| crystal | symmetry | functional | result |
|---|---|---|---|
| tetragonal Sc2HfZnN | P4/mmm | DFT-r2SCAN | minimum scandium–nitrogen bond distance d_min 2.18 angstrom; minimum hafnium–nitrogen bond distance d_min 2.19 angstrom; minimum hafnium–zinc bond distance d_min 3.08 angstrom |
| rhombohedral Ti3V3Sn2 | R32 | DFT-r2SCAN | minimum titanium–vanadium bond distance d_min 2.57 angstrom; minimum titanium–tin bond distance d_min 2.86 angstrom |
| C16H10Br12 | P-1 | r2SCAN+rVV10 | minimum carbon–hydrogen bond distance d_min 1.08 angstrom; shortest C–C distance 1.34 angstrom; minimum carbon–bromine bond distance d_min 1.86 angstrom |
| triclinic C20H20MnN6O10 | P-1 | r2SCAN+rVV10 | minimum oxygen–hydrogen bond distance d_min 0.98 angstrom; minimum nitrogen–hydrogen bond distance d_min 1.02 angstrom; minimum carbon–hydrogen bond distance d_min 1.07 angstrom; minimum oxygen–nitrogen bond distance d_min 1.23 angstrom; minimum carbon–oxygen bond distance d_min 1.26 angstrom; minimum carbon–nitrogen bond distance d_min 1.33 angstrom |
| Sc3PtAl3Sn2 | P-62m | DFT-r2SCAN | minimum platinum–aluminum bond distance d_min 2.61 angstrom; minimum aluminum–tin bond distance d_min 2.78 angstrom; minimum scandium–platinum bond distance d_min 2.78 angstrom |
| orthorhombic Sr2Ir3 | Cmce | DFT-r2SCAN | shortest Ir–Ir distance 2.59 angstrom; minimum strontium–iridium bond distance d_min 3.17 angstrom |
| monoclinic Ca2AgAu | P21/m | DFT-r2SCAN | minimum silver–gold bond distance d_min 2.87 angstrom; minimum calcium–gold bond distance d_min 3.12 angstrom |
| tetragonal LiYAsH | P4/nmm | DFT-r2SCAN | minimum yttrium–hydrogen bond distance d_min 2.31 angstrom; minimum lithium–arsenic bond distance d_min 2.57 angstrom |
| Rb3InO3 | C2/m | DFT-r2SCAN | minimum indium–oxygen bond distance d_min 2.04 angstrom; minimum rubidium–oxygen bond distance d_min 2.66 angstrom |
| tetragonal ScCu5Ga2 | P4/mmm | DFT-r2SCAN | shortest Cu–Cu distance 2.52 angstrom; minimum copper–gallium bond distance d_min 2.52 angstrom; minimum scandium–copper bond distance d_min 2.67 angstrom |
| tetragonal SrAg2P2 | I4/mmm | DFT-r2SCAN | shortest P–P distance 2.29 angstrom; minimum silver–phosphorus bond distance d_min 2.66 angstrom; minimum strontium–phosphorus bond distance d_min 3.27 angstrom |
| cubic CrCoRuGa | F-43m | DFT-r2SCAN | minimum cobalt–gallium bond distance d_min 2.54 angstrom; minimum chromium–cobalt bond distance d_min 2.54 angstrom; minimum chromium–ruthenium bond distance d_min 2.54 angstrom |
| monoclinic RbAcMgSe3 | P21/m | r2SCAN+rVV10 | minimum magnesium–selenium bond distance d_min 2.51 angstrom; minimum actinium–selenium bond distance d_min 3.07 angstrom; minimum rubidium–selenium bond distance d_min 3.49 angstrom |
| RhSnTe | P21/c | DFT-r2SCAN | minimum rhodium–tin bond distance d_min 2.61 angstrom; minimum rhodium–tellurium bond distance d_min 2.69 angstrom |
| Sc2MnGe2 | P4/mbm | DFT-r2SCAN | shortest Ge–Ge distance 2.55 angstrom; minimum manganese–germanium bond distance d_min 2.61 angstrom; minimum scandium–germanium bond distance d_min 2.73 angstrom |
| monoclinic Sr2Pt2Ge | C2/c | DFT-r2SCAN | minimum platinum–germanium bond distance d_min 2.58 angstrom; minimum strontium–platinum bond distance d_min 3.12 angstrom |
| orthorhombic NdFeSi2 | Cmcm | DFT-r2SCAN | minimum iron–silicon bond distance d_min 2.32 angstrom; shortest Si–Si distance 2.38 angstrom; minimum neodymium–silicon bond distance d_min 3.11 angstrom |
| Pd4SnGe | Pnma | DFT-r2SCAN | minimum palladium–germanium bond distance d_min 2.50 angstrom; minimum palladium–tin bond distance d_min 2.60 angstrom |
| tetragonal Ti2PdPtCu2Ga2 | P-4m2 | DFT-r2SCAN | minimum copper–gallium bond distance d_min 2.63 angstrom; minimum palladium–gallium bond distance d_min 2.63 angstrom; minimum titanium–copper bond distance d_min 2.64 angstrom; minimum titanium–platinum bond distance d_min 2.64 angstrom |
| SrZrTeO6 | P312 | DFT-r2SCAN | minimum tellurium–oxygen bond distance d_min 1.93 angstrom; minimum zirconium–oxygen bond distance d_min 2.11 angstrom; minimum strontium–oxygen bond distance d_min 2.56 angstrom |
| trigonal CaYbHg2Sn2 | P3m1 | DFT-r2SCAN | minimum mercury–tin bond distance d_min 2.89 angstrom; minimum ytterbium–mercury bond distance d_min 3.13 angstrom; minimum calcium–mercury bond distance d_min 3.14 angstrom |
| monoclinic CuFeIrO6 | C2/c | r2SCAN+U | minimum iron–oxygen bond distance d_min 1.88 angstrom; minimum iridium–oxygen bond distance d_min 1.91 angstrom; minimum copper–oxygen bond distance d_min 1.94 angstrom |
| monoclinic Co2PoO3Cl2 | P21/m | r2SCAN+U+rVV10 | minimum cobalt–oxygen bond distance d_min 1.96 angstrom; minimum polonium–oxygen bond distance d_min 1.99 angstrom; minimum cobalt–chlorine bond distance d_min 2.42 angstrom |
| monoclinic V5Al8 | Cm | DFT-r2SCAN | shortest V–V distance 2.56 angstrom; minimum vanadium–aluminum bond distance d_min 2.59 angstrom; shortest Al–Al distance 2.64 angstrom |
| monoclinic RbBe2InF8 | C2/m | DFT-r2SCAN | minimum beryllium–fluorine bond distance d_min 1.48 angstrom; minimum indium–fluorine bond distance d_min 2.06 angstrom; minimum rubidium–fluorine bond distance d_min 2.88 angstrom |
| La2Ni4AuSb3 | P-4m2 | DFT-r2SCAN | minimum nickel–antimony bond distance d_min 2.50 angstrom; minimum nickel–gold bond distance d_min 2.54 angstrom; minimum lanthanum–nickel bond distance d_min 3.28 angstrom |
| KPbCeCl6 | P-31c | r2SCAN+U | minimum cerium–chlorine bond distance d_min 2.78 angstrom; minimum lead–chlorine bond distance d_min 2.90 angstrom; minimum potassium–chlorine bond distance d_min 3.17 angstrom |
| Ba2NdUO6 | C2/m | r2SCAN+U | minimum uranium–oxygen bond distance d_min 2.16 angstrom; minimum neodymium–oxygen bond distance d_min 2.36 angstrom; minimum barium–oxygen bond distance d_min 2.67 angstrom |
| orthorhombic ScIrPtGa | Pmmm | DFT-r2SCAN | minimum platinum–gallium bond distance d_min 2.74 angstrom; minimum scandium–iridium bond distance d_min 2.74 angstrom |
| monoclinic C9H9Br2CuN2 | C2/m | r2SCAN+rVV10 | minimum hydrogen–carbon bond distance d_min 1.08 angstrom; minimum nitrogen–carbon bond distance d_min 1.31 angstrom; minimum copper–bromine bond distance d_min 2.44 angstrom |
| orthorhombic PbBi3O7 | C2221 | DFT-r2SCAN | minimum lead–oxygen bond distance d_min 2.14 angstrom; minimum bismuth–oxygen bond distance d_min 2.20 angstrom |
| trigonal KCeCr2O8 | P-3m1 | r2SCAN+U | minimum chromium–oxygen bond distance d_min 1.59 angstrom; minimum cerium–oxygen bond distance d_min 2.36 angstrom; minimum potassium–oxygen bond distance d_min 2.88 angstrom |